First-principles data

At the r2SCAN+rVV10 level, KPuH2Br8 (P-1, No. 2) shows an average QTAIM atomic volume of K of 23.2 Å3, an average QTAIM atomic volume of Pu of 18.0 Å3, an average QTAIM atomic volume of H of 5.2 Å3 and an average QTAIM atomic volume of Br of 39.5 Å3. At the r2SCAN level, Ruddlesden–Popper NaSmTiO4 (P4/nmm, No. 129) shows an average QTAIM atomic volume of Na of 9.0 Å3, an average QTAIM atomic volume of Sm of 14.8 Å3, an average QTAIM atomic volume of Ti of 7.0 Å3 and an average QTAIM atomic volume of O of 14.4 Å3. At the r2SCAN level, Zr8Co3Pd (C222) shows an average QTAIM atomic volume of Zr of 18.3 Å3, an average QTAIM atomic volume of Co of 19.5 Å3 and an average QTAIM atomic volume of Pd of 22.9 Å3. At the r2SCAN level, C-type InP3O9 shows an average QTAIM atomic volume of In of 11.2 Å3, an average QTAIM atomic volume of P of 2.8 Å3 and an average QTAIM atomic volume of O of 16.6 Å3. According to r2SCAN+U, FeHP2O7 (P21/c, No. 14) has an average QTAIM atomic volume of Fe of 7.5 Å3, an average QTAIM atomic volume of H of 1.3 Å3, an average QTAIM atomic volume of P of 2.8 Å3 and an average QTAIM atomic volume of O of 15.7 Å3. At the r2SCAN level, NpFeC2 (Amm2) shows an average QTAIM atomic volume of Np of 18.4 Å3, an average QTAIM atomic volume of Fe of 11.5 Å3 and an average QTAIM atomic volume of C of 10.2 Å3. At the r2SCAN+rVV10 level, U3Bi4 (I-43d, No. 220) shows an average QTAIM atomic volume of U of 24.5 Å3 and an average QTAIM atomic volume of Bi of 34.7 Å3. At the r2SCAN level, Ti3VMo (P21/m, No. 11) shows an average QTAIM atomic volume of Ti of 12.7 Å3, an average QTAIM atomic volume of V of 18.4 Å3 and an average QTAIM atomic volume of Mo of 24.6 Å3. At the r2SCAN level, HfCoNiPt (Pmmm, No. 47) shows an average QTAIM atomic volume of Hf of 11.7 Å3, an average QTAIM atomic volume of Co of 12.2 Å3, an average QTAIM atomic volume of Ni of 12.3 Å3 and an average QTAIM atomic volume of Pt of 19.1 Å3. At the r2SCAN level, Hf3CrB7 (Cmcm, No. 63) shows an average QTAIM atomic volume of Hf of 12.0 Å3, an average QTAIM atomic volume of Cr of 8.7 Å3 and an average QTAIM atomic volume of B of 9.0 Å3. At the r2SCAN level, La2PdO5 (I4/m) shows an average QTAIM atomic volume of La of 18.2 Å3, an average QTAIM atomic volume of Pd of 13.8 Å3 and an average QTAIM atomic volume of O of 14.1 Å3. According to r2SCAN+U, AlTi2VO6 (P1, No. 1) has an average QTAIM atomic volume of Al of 3.2 Å3, an average QTAIM atomic volume of Ti of 7.6 Å3, an average QTAIM atomic volume of V of 9.2 Å3 and an average QTAIM atomic volume of O of 12.1 Å3.